Simulation summary

[r2SCAN+rVV10] a free-standing (011) film of 8 cation layers cut from polar orthorhombic (Pca21) Hf0.5Zr0.5O2, polar axis c, Hf and Zr in alternate planes, at +3% biaxial strain, bare, faces named by its polarization as cut (remark: not checked against measurements; the film left that phase as it relaxed, and what it became depends on the search): layer-averaged bond length for cation layer 1 (layer 1 at the positive polar face) = 2.118 Å, layer-averaged bond length for cation layer 2 (layer 1 at the positive polar face) = 2.137 Å, layer-averaged bond length for cation layer 3 (layer 1 at the positive polar face) = 2.111 Å, layer-averaged bond length for cation layer 4 (layer 1 at the positive polar face) = 2.120 Å, layer-averaged bond length for cation layer 5 (layer 1 at the positive polar face) = 2.120 Å, layer-averaged bond length for cation layer 6 (layer 1 at the positive polar face) = 2.111 Å
[r2SCAN+rVV10] freestanding (0001)-oriented film of wurtzite ZnO (P63mc, 10 cation layers thick), without adsorbed species (remark: not checked against measurements; the relaxation didn't fully converge): layer-averaged bond length for cation layer 1 (layer 1 at the positive polar face) = 1.923 Å, layer-averaged bond length for cation layer 2 (layer 1 at the positive polar face) = 1.964 Å, layer-averaged bond length for cation layer 3 (layer 1 at the positive polar face) = 1.959 Å, layer-averaged bond length for cation layer 4 (layer 1 at the positive polar face) = 1.958 Å, layer-averaged bond length for cation layer 5 (layer 1 at the positive polar face) = 1.960 Å, layer-averaged bond length for cation layer 6 (layer 1 at the positive polar face) = 1.960 Å
[r2SCAN+rVV10] antipolar o-ZrO2 (010) film (Pbca, freestanding, 5 cation layers thick), pristine surface, indexed using lattice parameters 10.1, 5.3 and 5.1 Å (remark: not checked against measurements): mean nearest-neighbor cation–anion distance in cation layer 1 from the surface (two-face average) = 2.061 Å, mean nearest-neighbor cation–anion distance in cation layer 2 from the surface (two-face average) = 2.141 Å, mean nearest-neighbor cation–anion distance in cation layer 3 from the surface (two-face average) = 2.149 Å
[r2SCAN+rVV10] a free-standing (001) film of 6 cation layers cut from anatase (I41/amd) TiO2, 2×2 cell, with 1 × (O replaced by 2 F) on each face per 57 Å² cell (remark: not checked against measurements): mean nearest-neighbor cation–anion distance in cation layer 1 from the surface (two-face average) = 1.877 Å, mean nearest-neighbor cation–anion distance in cation layer 2 from the surface (two-face average) = 1.942 Å, mean nearest-neighbor cation–anion distance in cation layer 3 from the surface (two-face average) = 1.945 Å
[r2SCAN+rVV10] free-standing (111) slab of polar orthorhombic (Pca21) HfO2 with 4 cation layers, polar along c, F⁻ addition (positive face) paired with O-to-F exchange (negative face), 1 of each per cell, in-plane area 45 Å² (remark: not checked against measurements): layer-averaged bond length for cation layer 1 (layer 1 at the positive polar face) = 2.111 Å, layer-averaged bond length for cation layer 2 (layer 1 at the positive polar face) = 2.129 Å, layer-averaged bond length for cation layer 3 (layer 1 at the positive polar face) = 2.130 Å, layer-averaged bond length for cation layer 4 (layer 1 at the positive polar face) = 2.106 Å
[r2SCAN+rVV10] 10-cation-layer free-standing (110) slab of NaCl-type MgO (Fm-3m), 2×2 slab, coverage of 2 NH3 per 50 Å² on each face (remark: not checked against measurements): mean nearest-neighbor cation–anion distance in cation layer 1 from the surface (two-face average) = 2.061 Å, mean nearest-neighbor cation–anion distance in cation layer 2 from the surface (two-face average) = 2.068 Å, mean nearest-neighbor cation–anion distance in cation layer 3 from the surface (two-face average) = 2.096 Å, mean nearest-neighbor cation–anion distance in cation layer 4 from the surface (two-face average) = 2.092 Å, mean nearest-neighbor cation–anion distance in cation layer 5 from the surface (two-face average) = 2.094 Å
[r2SCAN+rVV10] C2/m β-Ga2O3 as a free-standing (001) film of 6 cation layers, hkl for a 12.2 × 3.0 × 5.8 Å cell, 2×1 in-plane cell, +5 H2O per face per 37 Å² (remark: not checked against measurements): mean nearest-neighbor cation–anion distance in cation layer 1 from the surface (two-face average) = 1.930 Å, mean nearest-neighbor cation–anion distance in cation layer 2 from the surface (two-face average) = 1.930 Å, mean nearest-neighbor cation–anion distance in cation layer 3 from the surface (two-face average) = 1.930 Å